Calculated properties

## molybdenum mononitride (space group Pnma), vacancy-mediated Sc diffusion, Mo-site substitution plus Mo vacancy, b < c < a cell convention, element-rich limits at the elemental phases or spontaneous vacancy onset, ignoring other compounds
PBEsol on r2SCAN geometries results
remark: the same calculation in r2SCAN missed its lab check; the perfect host can distort, which makes this less sure; a structure wasn't relaxed in its final electronic state; diffusion in real samples may be far faster
activation energy of diffusion with equilibrium vacancies, Mo-rich: 3.92 eV
activation energy of diffusion with equilibrium vacancies, N-rich: 2.85 eV

## ScAl intermetallic (space group Pm-3m), vacancy-mediated Sb diffusion, at an Al lattice site with a paired Al vacancy, rich limits bounded by the pure elements or by spontaneously forming vacancies, no competing compounds included
PBEsol on r2SCAN geometries results
remark: the same calculation in r2SCAN missed its lab check; the whole cell distorts, so it may depend on the cell's size; an upper bound; diffusion in real samples may be far faster
activation energy of diffusion with equilibrium vacancies, Sc-rich: 2.79 eV
activation energy of diffusion with equilibrium vacancies, Al-rich: 3.73 eV

## platinum dialuminide (space group Fm-3m), vacancy-mediated Nb diffusion, at an Al lattice site with a paired Al vacancy, rich limits bounded by the pure elements or by spontaneously forming vacancies, no competing compounds included
RPBE on r2SCAN geometries results
remark: the same calculation in r2SCAN missed its lab check; diffusion in real samples may be far faster
activation energy of diffusion with equilibrium vacancies, Pt-rich: 1.84 eV
activation energy of diffusion with equilibrium vacancies, Al-rich: 3.16 eV

## Mo3Al intermetallic (space group Pm-3n), vacancy-mediated Ti diffusion, at a Mo lattice site with a paired Mo vacancy, rich limits bounded by the pure elements or by spontaneously forming vacancies, no competing compounds included
optB86b-vdW on r2SCAN geometries results
remark: the same calculation in r2SCAN missed its lab check; an upper bound; diffusion in real samples may be far faster
activation energy of diffusion with equilibrium vacancies, Mo-rich: 6.48 eV
activation energy of diffusion with equilibrium vacancies, Al-rich: 6.18 eV

## Ta2N (space group P-31m), Ga migration by the vacancy mechanism, on Ta's site, paired with a vacancy of Ta, rich limits set by the pure elements or spontaneous vacancies, ignoring other compounds
PBEsol on r2SCAN geometries results
remark: the same calculation in r2SCAN missed its lab check; diffusion in real samples may be far faster
activation energy of diffusion with equilibrium vacancies, Ta-rich: 6.05 eV
activation energy of diffusion with equilibrium vacancies, N-rich: 4.46 eV

## NiSi2 (space group Fm-3m), Co migration by the vacancy mechanism, on Ni's site, paired with a vacancy of Ni, rich limits set by the pure elements or spontaneous vacancies, ignoring other compounds
PBEsol on r2SCAN geometries results
remark: the same calculation in r2SCAN missed its lab check; an upper bound; diffusion in real samples may be far faster
activation energy of diffusion with equilibrium vacancies, Ni-rich: 6.21 eV
activation energy of diffusion with equilibrium vacancies, Si-rich: 4.85 eV

## vanadium nitride (space group P-6m2), vacancy-mediated Ge diffusion, at a N lattice site with a paired N vacancy, rich limits bounded by the pure elements or by spontaneously forming vacancies, no competing compounds included
PBEsol on r2SCAN geometries results
remark: the same calculation in r2SCAN missed its lab check; a structure wasn't relaxed in its final electronic state; diffusion in real samples may be far faster
activation energy of diffusion with equilibrium vacancies, V-rich: 4.31 eV
activation energy of diffusion with equilibrium vacancies, N-rich: 7.06 eV

## rhodium silicide (space group Pnma), vacancy-mediated Sn diffusion, Si-substitutional, in a pair with V_Si, axes chosen so that c > a > b, rich limits at Δμ_i = 0 or zero vacancy formation energy, whichever is reached first, without other compounds
optB86b-vdW on r2SCAN geometries results
remark: the same calculation in r2SCAN missed its lab check; diffusion in real samples may be far faster
activation energy of diffusion with equilibrium vacancies, Rh-rich: 2.57 eV
activation energy of diffusion with equilibrium vacancies, Si-rich: 4.13 eV